Calculated properties

According to DFT-PBE, an ultrathin sheet of Sn4Zr3HfSe16 has a calculated band gap of 0.00 eV.
At the DFT (LDA) level, a neutral N vacancy (next to 3 Ge) in Ge5SiN8 in I-4 (28-atom cell, from the pure elements) (remark: doubtful: it includes the strain energy of another functional's geometry) shows a formation energy of 3.37 eV.
According to DFT-PBEsol, Sn2GeW3O15 in Cm has a density of 7.187 g/cm³, a mean distance to the nearest neighbour of 1.903 Å, a lattice constant a of 12.43 Å, a lattice constant b of 7.086 Å, a lattice constant c of 6.984 Å and a β of the conventional cell of 124.1 °.
According to PBE+D3(BJ), Hf2ZrSe5Te in Cm has a volume of 25.1 Å³/atom.
According to DFT (LDA), a (001) film of CaBr2 (about 11 Å thick, with Pb for the outermost Ca) has a calculated band gap of 2.91 eV.
According to DFT (LDA), the point defect Sr_Na in Li3NaS2 in Fd-3m (1 in 4) has a calculated widest gap near the Fermi level of 3.045 eV and a calculated gap between filled and empty levels of 0.000 eV.
At the DFT-HSE06 level, HgCs2Te2 in Pbam shows a calculated band gap of 2.62 eV.
According to DFT-PBEsol, a (100)-oriented NbTaP2 surface in Imm2 (5.0 Å film) has a surface energy of 3.02 J/m2.
According to PBE0@PBE, Ge2AsP in Cm has a calculated smallest direct gap of 1.173 eV.
At the DFT-PBE level, a (100)-oriented GaSb surface in I-4m2 (16.4 Å film) shows a surface energy of 0.35 J/m2.
According to DFT-PBEsol, a (010)-oriented Ni2Fe3 surface in Fmmm (5.6 Å film) has a density of states within about 0.2 eV of the Fermi level of 1.176 states/eV per atom, a spin polarisation near the Fermi level of -63.72 % and a largest spin moment on one atom of 2.822 μB.
According to DFT-r2SCAN, the (110) surface of rutile GeO2 in P42/mnm (12.5 Å film) has an electron affinity of 6.26 eV.
According to B3LYP, beta-Ge3N4 in P63/m has a calculated widest gap near the Fermi level of 3.752 eV and a calculated gap between filled and empty levels of 3.752 eV.
According to PBE+D3(BJ), the (110) surface of KNaLi2Te2 in Pmma (4.6 Å film) has a calculated band gap of 2.09 eV.
Measurements on BaSe (cubic, Fm-3m) find an ionisation energy of 4.7 eV (298 K, photoelectric threshold). According to PBE+D3, a (001)-oriented rocksalt BaSe surface (13.3 Å film) has an ionization energy of 4.23 eV.
At the LAK level, the point defect Br_Se in a sheet of Sb2SeTe2 (under +0.75% of biaxial strain in its plane, 25% Br) (remark: doubtful) shows a work function of 4.55 eV.
According to PBE+D3(BJ), the neutral point defect V_S (site 1 of 3) in Nb2S3Se in P3m1 (24-atom cell) has a mean outward shift of the defect site's first shell of neighbours of 0.151 Å and a largest shift of a host atom of 0.388 Å.
At the DFT-PBEsol level, Be2Na2RbCsF8 in P3 shows a calculated band gap of 6.29 eV.
In the lab, bulk As2O3 (phase not stated) shows a band gap of 4.0 eV. At the PBE+D2 level, an ultrathin sheet of As2O3 in Fdd2 (1 layer) shows a calculated band gap of 3.92 eV.
As measured, MgO (Fm-3m) has an electron affinity of 0.85 eV. According to DFT (LDA), a (10-10)-oriented h-MgO surface in P63/mmc (18.1 Å film) has an electron affinity of 2.47 eV.
At the DFT-PBE level, the point defect Si_P (site 3 of 5) in GaB4P5 in Cm (1 in 15) shows a lattice constant a of 11.15 Å, a lattice constant b of 3.289 Å, a lattice constant c of 8.260 Å, a mean distance from the doped site to its 4 nearest neighbours of 2.064 Å and a change in volume per atom of 0.086 %.
According to DFT-PBE, a neutral Si interstitial in open-framework Si (Si24) in Cmcm (36-atom cell) has a largest shift of a host atom of 2.621 Å.
At the PBE+D3(BJ) level, Mo2WTaS5Se3 in Pm shows an energy of mixing from W2Mo2S5Se3 and Ta2Mo2S5Se3 in the Pm structure of 4.367 meV/atom.
According to DFT-PBEsol, a (11-20)-oriented SnAlAu2 surface in P-6m2 (6.1 Å film) has a density of states within about 0.2 eV of the Fermi level of 0.354 states/eV per atom.
According to DFT-PBEsol, a (110)-oriented AlGaCo2 surface in P4/mmm (4.0 Å film) has a mean distance to the nearest neighbour of 2.447 Å, a distance between the film's outermost nuclei of 2.431 Å and a shortest distance between two atoms of 2.441 Å.
According to PET-OMAD-S (machine-learned potential), the neutral point defect V_Ru in AlRu2Nb in Fm-3m (32-atom cell, from the pure elements) has a formation energy of 2.52 eV.
At the DFT-PBEsol level, a (10-10) film of Ta2NbN3 (about 9 Å thick (on the ordered crystal's own axes)) shows a work function of 4.70 eV.
At the PET-MAD-S 1.6 (machine-learned potential) level, a (100)-oriented CuAgHf4 surface in C2/m (22.7 Å film) shows a surface energy of 2.74 J/m2.
At the DFT-r2SCAN level, NiPdSi4 in R-3m shows a density of states within about 0.2 eV of the Fermi level of 0.313 states/eV per atom.
According to DFT-PBE, a (100)-oriented marcasite-type RuSb2 surface in Pnnm (6.0 Å film) has a work function of 4.46 eV.
At the rev-vdW-DF2 level, Hf3SSe5 in Cm shows a hole mass (harmonic mean over directions) of 0.319 m_e.
At the MACE-MPA-0 (machine-learned potential) level, the (10-10) surface of ScInN2 in R-3m (5.6 Å film) shows a surface energy of 1.80 J/m2.